First-principles data

TASK predicts that oxygen vacancy with 2 incorporated hydrogen atoms near the interface of amorphous Al2O3 on amorphous SiO2 (0.6 Å into the amorphous Al2O3 from interface 1) (remark: one site in one model; a metastable level in HSE06; includes a wider rearrangement of the stack; the same calculation in HSE06 missed its lab check) has a (+2/+1) charge transition level above the a-Al2O3 VBM of 4.31 eV and a (+1/0) charge transition level above the a-Al2O3 VBM of 0.03 eV. scalar-relativistic r2SCAN gives the isolated neutral V–Pb diatomic system (lowest electronic state found, relative to the separate atoms) (remark: not checked against measurements) an E_int at R = 0.3 Å of 10483.3 eV, an E_int at R = 0.35 Å of 6993.6 eV, an E_int at R = 0.4 Å of 4779.3 eV, an E_int at R = 0.45 Å of 3379.8 eV, an E_int at R = 0.5 Å of 2461.1 eV and an E_int at R = 0.6 Å of 1363.1 eV. RPBE-D3//r2SCAN+rVV10 predicts that Si(OEt)4 adsorbed on bare β-Ga2O3(010) (coverage 0.73 per nm², intact) (remark: not checked against measurements; the surface is metastable, as it has a lower form; a bond of the surface opens) has an adsorption energy (negative if bound) of -2.69 eV. scalar-relativistic r2SCAN gives an isolated pair of neutral Li and Ar atoms (lowest electronic state found) an energy of the HOMO with the atoms 2 Å apart of -2.71 eV, an energy of the HOMO with the atoms 2.2 Å apart of -2.76 eV, an energy of the HOMO with the atoms 2.4 Å apart of -2.83 eV, an energy of the HOMO with the atoms 2.6 Å apart of -2.91 eV, an energy of the HOMO with the atoms 2.8 Å apart of -2.98 eV and an energy of the HOMO with the atoms 3 Å apart of -3.05 eV. r2SCAN-D4//ωB97X-D3(BJ) gives the gas-phase dissociative ionization e⁻ + Hf(EtCp)(NMe2)2 → Hf(EtCp)(NMe2)⁺ (rearranged) + NMe2 + 2 e⁻ (remark: not checked against measurements) a thermodynamic energy threshold E_thr at 0 K of 8.87 eV. rev-vdW-DF2//r2SCAN+rVV10 predicts that Zr(NEtMe)4 adsorbed on α-cristobalite SiO2(101) with 4.9 single silanols per nm² (coverage 0.61 per nm², intact) (remark: the same calculation in r2SCAN+rVV10 missed its lab check; at best metastable, as a reacted form is lower in r2SCAN+rVV10) has an adsorption energy (negative if bound) of -1.00 eV. r²SCAN predicts that the O–Sn complex (O_i–Sn_Hf) in baddeleyite-type hafnium dioxide (charge +2, C1 symmetry, atom: the defect's O, with 2 O and 2 Hf as neighbours) has an on-site force constant along the stiffest axis (all other atoms fixed) of 23.7 eV/Å², a second-largest eigenvalue of the single-atom Hessian (all other atoms frozen) of 14.2 eV/Å² and a self-force constant along the softest principal axis with the rest of the lattice frozen of 7.20 eV/Å². r2SCAN ΔSCF predicts that an O atom (neighbours Ga at 1.90 Å (which has 4 O), Zn at 2.14 Å (4 O), In at 2.18 Å (4 O), Zn at 2.22 Å (4 O); 2.51 Å from the defect) at an O vacancy (charge +2; the missing O was bonded to 1 Ga and 3 Zn; nearest metals Zn at 2.1 Å, Zn at 2.1 Å, Ga at 2.1 Å, Zn at 2.3 Å and Ga at 3.1 Å) in amorphous InGaZnO4 (a-InGaZnO4) (remark: not checked against measurements; a learned potential made the glass; without the cell's charged background, about 0.2 eV higher per unit of positive charge) has a core-electron binding energy shift ΔCEBE of O 1s from the O mean in the defect-free film of 0.83 eV. transition-state theory on rev-vdW-DF2//r2SCAN+rVV10 gives the reaction O-H* + AlMe3 → O-AlMe2* + CH4 (AlMe3 = trimethylaluminium) at a full inhibitor layer of acetic acid (bound by AcOH + OH* → C2H3O2* + H2O; 5.4 per nm²), less one molecule per cell, on a-Al2O3 slab with 7.2 surface OH per nm² (1.11 nm² cell, gas at 10 Pa) (remark: not checked against measurements; an unconfirmed saddle; one patch of a glass that a learned potential made; the reference layer relaxed to a lower form; the slab has a lower form; with estimated vibrations) an Arrhenius activation energy of the surface reaction starting from the adsorbed state at 250 °C of 0.97 eV, a log10(k/s⁻¹) from the adsorbed state at 250 °C of 3.7, a log10 of the backward rate constant (s⁻¹) at 250 °C of -6.0 and a log10 of the reaction probability per impingement at T = 250 °C of -3.9. HSE06 gives interstitial H in amorphous Ga-Zn oxide (Ga:Zn = 2:1) (mean over sites, Fermi level at the conduction band minimum, against ½H2) (remark: a learned potential made the glass; not checked against measurements) an E_f (q = +1) of -0.05 eV, an E_f (q = -1) of 0.28 eV and a defect formation energy ΔEf(q = -1) with q = -1 limited to hydride geometries of 0.50 eV. r2SCAN+rVV10 predicts that SiMe3(OH) adsorbed on Si(100)-(2×1), with one H on each dimer atom (coverage 0.85 per nm², intact) has a total Bader charge summed over the adsorbate atoms, net of nuclear charge of -0.03 e and a vacuum energy level shift on adsorption of -0.24 eV. LC-ωPBE-D3(BJ)/SMD//B3LYP-D4 predicts that hydrolytic cleavage of the silicon–carbon bond of the low-k organosilicate model compound Si(OH)3-CH3 by H3O⁺ in aqueous acid (3 further explicit waters, etchant at 1 mol/L, dissociative path) (remark: this method missed its lab check; the change with temperature is unreliable; probably too high, as the hydronium must stay beside the bond) has a log10 of the Eyring rate constant per bond (s⁻¹) at 80 °C and 1 M etchant of -15.4 and a log10 of the Eyring rate constant per bond (s⁻¹) at 160 °C and 1 M etchant of -12.0. rev-vdW-DF2 gives the bond scission of adsorbed C2H5 that gives CH3CH* and H* on molybdenum (111) (remark: not checked against measurements) a ΔE_rxn (species adsorbed separately) of -0.02 eV. RPBE//rev-vdW-DF2 predicts that WO(C2H4)Cl3* → WOCl3* + C2H4* on W(110) (remark: a bond is so stretched that an adsorbate may be little more than its pieces; the barrier may be far too high, as the path may not begin at the reactant's lowest pose; only an estimate, as no saddle converged) has an activation energy from the adsorbed reactant of 0.74 eV. harmonic transition-state theory on r2SCAN+rVV10//rev-vdW-DF2 predicts that HCOOH(ad) → CHOH(ad) + O(ad) on EtCp/Ru(0001) (EtCp precoverage 1.3 × 10¹⁴ cm⁻²) (1.59 nm² cell) (remark: the same calculation in rev-vdW-DF2 missed its lab check on clean surfaces' barriers) has a log10(kf/s⁻¹) at 200 °C of 6.3, a log10(kf/s⁻¹) at 300 °C of 7.3 and a log10(kf/s⁻¹) at 400 °C of 8.0. r²SCAN predicts that self-trapped holes (a peroxide at charge +2) in amorphous In-Zn oxide (In:Zn = 1:5) (charge +2, as a peroxide ion, with O bonded to Zn at 1.99 Å, Zn at 2.11 Å, and O bonded to Zn at 2.00 Å, Zn at 2.07 Å, Zn at 2.13 Å) (remark: a learned potential made the glass; the holes would rather be in the valence band) has a d_O–O of 1.530 angstrom, a highest local vibrational mode frequency of the defect (harmonic, frozen host) of 788 cm⁻¹ and an avg. Bader charge per atom of that O of -0.71 e. HSE06 predicts that indium vacancy with 3 incorporated hydrogen atoms near the interface of amorphous Al2O3 on amorphous In3GaZn2O8 (2.3 Å into the amorphous In3GaZn2O8 from interface 1) (remark: one site in one model) has an integrated spin density in charge state +4 of 0.00 μB. transition-state theory on ωB97M(2)//PBE0-D3(BJ) with Lindemann falloff gives the gas-phase reaction Al(dmap)Cl2 → Al(CH3)Cl2 + CH3N(CH3)CH2CHO (dmap: 1-dimethylamino-2-propoxide) (remark: the same calculation in ωB97M-V missed its lab check on main-group rates; the saddle lies below the separated products) a log₁₀ of the unimolecular rate constant k_uni (s⁻¹) at 300 °C in 100 Pa of N2 of -13.4. r2SCAN-D4//ωB97X-D3(BJ) gives the gas-phase dissociation TaF4(NHtBu) → TaF4 + NHtBu (remark: not checked against measurements) a bond dissociation energy at 0 K of 3.91 eV. r2SCAN+rVV10 gives Hf0.5Zr0.5O2:Fe (Pca2₁, 18.8% cation-site substitution, 4.69% of O sites vacant for charge balance) (stress-free, one quasi-random Hf13Zr13Fe6O61 cell, uniform polarization reversal with the polar and spacer layers swapping roles) (remark: this method missed its lab check; includes an atom's hop to another site; an electronic state is unsure; real films switch at far lower fields) a forward-switching intrinsic Ec, from the steepest gradient of the energy–polarization path of 17.1 MV/cm and an intrinsic Ec from the steepest slope of the path (backward) of 5.9 MV/cm. HSE06 ΔSCF on r2SCAN+rVV10 geometries gives a C atom (in C6H15O3Ti; bonded to 3 H and C; one of 4 alike) of the adsorbed product of the step O-Ti(OiPr)3* + H2O → O-Ti(OH)(OiPr)2* + iPrOH (earlier: Ti(OiPr)4 binds at O-H and loses OiPr as iPrOH) on OH-terminated anatase TiO2(001) (4.7 terminal OH nm⁻²) (coverage 0.78 per nm²) (remark: not checked against measurements; the real surface's full reconstruction is left out; the product may have lower forms) a core-level C 1s binding-energy shift (relative to C bonded to 3 H and C in gaseous Ti(OiPr)4) of -0.26 eV. transition-state theory on PBE0-D3(BJ) gives the gas-phase reaction SiH3(NHtBu) → SiH2 + tBuNH2 (remark: not checked against measurements; the saddle lies below the separated products) a log10 of the HPL rate constant k∞ in s⁻¹ at 200 °C of -17.0, a log10 of the HPL rate constant k∞ in s⁻¹ at 300 °C of -11.7 and a log10 of the HPL rate constant k∞ in s⁻¹ at 400 °C of -8.0. PBE0-D3(BJ) on r2SCAN+rVV10 geometries predicts that the reaction Si-N + H2O → Si-OH + H-N of one molecule with one Si-N bond in amorphous Si2N2O (at one 1.79 Å bond picked for a low transition state, with the attacked Si bonded to 4 N, and the leaving N to 3 Si at angles of 93° and 156° to the bond) (remark: barely checked against measurements; a learned potential made the glass; probably about 0.2 eV too low, to judge by coupled cluster on molecules) has an E(TS) − E(free molecule) − E(empty glass) of -0.03 eV and an E_act with respect to the molecule's most favorable state next to the bond of 0.38 eV. HSE06//r2SCAN+rVV10 predicts that bare buckled-dimer Ge(100), p(2×2) cell, following chlorine adsorption to 6.3 × 10¹⁴ cm⁻² (1.28 nm² cell) (remark: r2SCAN+rVV10 missed its lab check on level shifts) has a shift of the vacuum level from the unmodified surface, relative to the potential deep in the slab of 1.52 eV. CCSD(T)//ωB97X-D3(BJ) gives F atom loss from gaseous WF(OH) to form W(OH) (remark: not checked against measurements; a ground state's spin is unsure) a bond dissociation energy at 0 K of 6.28 eV. ωB97X-D3(BJ) predicts that gaseous PdBr2⁺ (doublet, rearranged, cation of: palladium dibromide) has a shortest Pd–Br interatomic distance of 2.579 angstrom and an angle Br-Pd-Br of 53 deg. a collision-limit estimate on PBE0-D3(BJ) predicts that the gas-phase reaction InBr3(py) → InBr3 + pyridine (py: pyridine) (remark: not checked against measurements) has an upper limit of log10 k∞ (k∞ in s⁻¹) at 200 °C of 4.2, an upper limit of log10 k∞ (k∞ in s⁻¹) at 300 °C of 6.6 and an upper limit of log10 k∞ (k∞ in s⁻¹) at 400 °C of 8.3. rev-vdW-DF2 gives the reaction Al(acac)Cl2* → AlCl2* + acac* on Al-terminated θ-CuAl2(001) (acac: acetylacetonate) (remark: this method missed its lab check; DFT didn't follow the whole path) a transition-state energy relative to the gas-phase reactant of -1.03 eV. PBE0-D3(BJ)/SMD//B3LYP-D4 gives the wet-etch step in which H3PO4 in water breaks the Si-N bond of the SiCN cluster model Si(NH2)3-NHCH3 (3 further explicit waters, etchant at 1 mol/L, associative path) (remark: this method missed its lab check) a Gibbs energy of the third reaction intermediate (adduct) minus the summed Gibbs energies of the individual reactants at 25 °C of -87.9 kJ mol⁻¹, a relative Gibbs energy of TS4 (Si-N bond breaking, 25 °C, separated reactants set to zero) of -46.6 kJ mol⁻¹ and a ΔG of the product complex vs. separated reactants (25 °C) of -149.5 kJ mol⁻¹. r²SCAN predicts that a Ga atom (bonded to 4 O at 1.84 to 1.89 Å) in indium gallium oxide (amorphous, 1 In per 1 Ga) (defect-free, quenched sample 3) (remark: such values missed their lab check; a learned potential made the glass) has a C_Q(⁷¹Ga) of 13.5 MHz and an electric-field-gradient (EFG) asymmetry η of 0.39. PBE0-D3(BJ) predicts that the gas-phase reaction PtCl2(PMe3)2 → PtCl(PMe3)2 + Cl (remark: not checked against measurements) has a DH_298 (bond dissociation enthalpy) of 386.1 kJ mol⁻¹ and a reaction entropy ΔSr (298 K, 1 bar) of 153 J/(mol K). r²SCAN predicts that interstitial H in amorphous In-Ga-Zn oxide (In:Ga:Zn = 2:1:1) (charge -1, with H bonded to Ga at 1.60 Å, In at 2.14 Å, and 2.54 Å from the nearest O) (remark: a learned potential made the glass; this method's wavenumbers just missed their lab check) has a maximum harmonic vibrational wavenumber of H of 1733 cm⁻¹ and a H Bader charge of -0.45 e.